PBE run on Ru2Al9 in No. 14 finished: mean distance from the Ru site to its 9 nearest neighbours = 2.543 Å